Computed values

[hybrid DFT (HSE06)] tetragonal C1 Ge3 Ta8 in P422: DOS within ~0.4 eV of EF = 0.387 states/eV per atom, modulus of rigidity (Hill average) = 108.1 GPa, Hill-averaged Young's modulus = 280.3 GPa, single-crystal elastic constant C11 = 374.4 GPa, single-crystal elastic constant C12 = 158.1 GPa, single-crystal elastic constant C13 = 173.7 GPa
[DFT-PBEsol] orthorhombic Al6 Ga3 Hf2 Zr1 in Fmmm: DOS within ~0.4 eV of EF = 0.314 states/eV per atom
[DFT (LDA)] tetragonal La1 N1 Ru2 Si2 in I4/mmm: DOS within ~0.4 eV of EF = 0.373 states/eV per atom
[DFT (LDA)] tetragonal Al1 Ga4 Ni6 Tl1 in I4/mmm: DOS within ~0.4 eV of EF = 0.439 states/eV per atom
[hybrid DFT (HSE06)] PtCu4 in I4/m: DOS within ~0.4 eV of EF = 0.253 states/eV per atom
[DFT (r2SCAN)] Mo2IrAl9 in P312: DOS within ~0.4 eV of EF = 0.310 states/eV per atom
[r2SCAN+SOC] MnCu in P4/mmm: DOS within ~0.4 eV of EF = 0.413 states/eV per atom, maximum atom-resolved spin moment = 3.855 Bohr magnetons, largest magnitude of the atomic orbital moment μL = 0.006 Bohr magnetons
[hybrid DFT (HSE06)] trigonal Pt1 S3 Se5 Ti3 in P3m1: DOS within ~0.4 eV of EF = 0.136 states/eV per atom
[vdW-DF] orthorhombic Ag1 In2 Sn2 in Fmm2: DOS within ~0.4 eV of EF = 0.493 states/eV per atom
[DFT (r2SCAN)] cubic ordered CoSn0.25Si1.75 in P-43m: DOS within ~0.4 eV of EF = 0.324 states/eV per atom, modulus of rigidity (Hill average) = 69.80 GPa, Hill-averaged Young's modulus = 185.7 GPa, maximum phonon frequency at Γ (simulation cell) = 387.2 1/cm, excess enthalpy over a mechanical mixture of Fm-3m CoSi2 and Fm-3m CoSn2 = 93.20 meV atom⁻¹, Poisson's ratio (Voigt–Reuss–Hill average) = 0.330
[DFT-PBEsol] Sc3Ru2Au in P4/mmm: DOS within ~0.4 eV of EF = 0.428 states/eV per atom
[DFT (LDA)] Zr4Al5B3 in P-6m2: DOS within ~0.4 eV of EF = 0.175 states/eV per atom
[DFT (LDA)] monoclinic La6 P4 Se1 Te1 in C2/m: DOS within ~0.4 eV of EF = 0.302 states/eV per atom, excess enthalpy over a mechanical mixture of Immm La3P2Te and Immm La3P2Se = 2.006 meV atom⁻¹
[TM] In4PTe3 in Pm-3m: DOS within ~0.4 eV of EF = 0.320 states/eV per atom
[DFT-PBEsol] monoclinic Ni6 Sc4 Ti1 V1 in C2/m, pressure: 5 GPa: DOS within ~0.4 eV of EF = 0.870 states/eV per atom
[AM05] rhombohedral Al5 Ti1 in R-3c: DOS within ~0.4 eV of EF = 0.611 states/eV per atom
[TM] CrRh2Sn in I4/mmm, -2% uniaxial strain along [110]: DOS within ~0.4 eV of EF = 0.481 states/eV per atom, maximum atom-resolved spin moment = 2.786 Bohr magnetons
[DFT (LDA)] Zr4S2Te5Se in P1: DOS within ~0.4 eV of EF = 0.242 states/eV per atom
[HISS] tetragonal O2 Ru1 in P42/mnm: DOS within ~0.4 eV of EF = 0.119 states/eV per atom
[TPSS] Au4Ge4Bi3Sb in P3m1: DOS within ~0.4 eV of EF = 0.462 states/eV per atom
[hybrid DFT (HSE06)] cubic Al3 Au4 Ga1 Mg4 in P-43m: DOS within ~0.4 eV of EF = 0.337 states/eV per atom, maximum phonon frequency at Γ (simulation cell) = 278.0 1/cm, excess enthalpy over a mechanical mixture of F-43m MgAuGa and F-43m MgAuAl = -1.165 meV atom⁻¹
[DFT-PBEsol] Ga5AlSb4As2 in P3m1: DOS within ~0.4 eV of EF = 0.082 states/eV per atom, modulus of rigidity (Hill average) = 29.08 GPa, Hill-averaged Young's modulus = 73.82 GPa, single-crystal elastic constant C11 = 92.54 GPa, single-crystal elastic constant C12 = 33.84 GPa, single-crystal elastic constant C13 = 29.55 GPa
[vdW-DF-cx] Ti3Nb3C4Si2 in P3m1: DOS within ~0.4 eV of EF = 0.374 states/eV per atom
[DFT-PBEsol] monoclinic C3 S1 Se2 Y6 in C2/m, +0.5% isotropic strain within the (001) plane: DOS within ~0.4 eV of EF = 0.155 states/eV per atom, E_strained − E_unstrained = 0.658 meV atom⁻¹, average in-plane normal stress (+ tensile, − compressive) = 1.110 GPa
[hybrid DFT (HSE06)] ScHfTi4 in P-6: DOS within ~0.4 eV of EF = 0.619 states/eV per atom, modulus of rigidity (Hill average) = 61.58 GPa, Hill-averaged Young's modulus = 154.8 GPa, maximum phonon frequency at Γ (simulation cell) = 275.0 1/cm, Poisson's ratio (Voigt–Reuss–Hill average) = 0.256, longitudinal acoustic velocity (polycrystalline average) = 5.606 km s⁻¹
[optPBE-vdW] paramontroseite VO2 in Pnma: DOS within ~0.4 eV of EF = 0.534 states/eV per atom, near-EF spin polarization = 91.82 %, maximum atom-resolved spin moment = 1.036 Bohr magnetons
[rev-vdW-DF2] orthorhombic Lu1 P6 Y3 Zr2 in Amm2: DOS within ~0.4 eV of EF = 0.277 states/eV per atom
[vdW-DF3-opt2] orthorhombic ordered NbMo0.5W0.5 in Ama2: DOS within ~0.4 eV of EF = 0.978 states/eV per atom, excess enthalpy over a mechanical mixture of Pm-3n Nb3W and Pm-3n Mo3W = -19.99 meV atom⁻¹
[DFT (r2SCAN)] monoclinic In1 N6 Sc1 Zr4 in C2/m: DOS within ~0.4 eV of EF = 0.225 states/eV per atom, maximum phonon frequency at Γ (simulation cell) = 579.9 1/cm, excess enthalpy over a mechanical mixture of P-3m1 ScZr2N3 and P-3m1 InZr2N3 = 20.73 meV atom⁻¹
[r2SCAN+D3(BJ)] rhombohedral Al3 As6 P1 Sb4 in R3m: DOS within ~0.4 eV of EF = 0.136 states/eV per atom
[DFT (LDA)] monoclinic Al1 Cu2 S3 in Cm: DOS within ~0.4 eV of EF = 0.526 states/eV per atom
[hybrid DFT (HSE06)] tetragonal Al6 Co3 Ni1 Ti2 in I4mm, pressure: 1.5 GPa: DOS within ~0.4 eV of EF = 0.331 states/eV per atom